According to PBEsol, double perovskite caesium silver indium bromide has a formation energy of -1.29 eV per atom.

At the r2SCAN+rVV10 level, a sheet of Tl2O (space group R-3m) (4 layers) shows an electron affinity of 3.93 eV.

At the PBEsol level, the (010) surface plane of ordered Ga₀.₂Al₀.₈As (space group Cm) (t_film = 8.0 Å) shows a surface energy of 0.77 J/m².

At the r2SCAN level, ordered BeSe₀.₂₅S₀.₇₅ (space group P-43m) shows a volume of 15.1 Å³ per atom.

According to r2SCAN, a neutral missing C atom (v(C)) in Hf₂CSn MAX phase (supercell size: 32 atoms, reference: pure elements) has a formation energy of 3.71 eV.

According to PW91, a (110)-oriented film of aluminium (Al) (~7 Å thick, outermost Al replaced by In) has a work function of 3.93 eV.

At the PBEsol level, a nanosheet of GeBi₂Te₄ (with +1% equibiaxial strain applied in the sheet plane) (remark: doubtful) shows an electron affinity of 4.99 eV.

At the PBEsol level, P on the C site (P(C)) in Ti₃C₂Si MAX phase (1-in-16 replacement) shows a substitution energy of 1.21 eV.

At the revPBE level, BaMg₂Zn₂Si₃ (space group P-4m2) shows a density of states within about 0.4 eV of the Fermi level of 0.172 states/eV per atom.

According to PBE+D3, the (100) surface plane of Cu₃Al₄ (space group C2/m) (t_film = 8.8 Å) has a computed band gap of 0.00 eV.

According to PBE, In substituting for Sn in Y2Al3SnSi (space group Cm) (1 in 4) has a density of states within about 0.4 eV of the Fermi level of 0.321 states/eV per atom.

According to HSE06@PBE, the (010) surface of Cd3ZnSe4 (space group Cm) (8.4 Å film) has a computed smallest direct gap of 2.494 eV.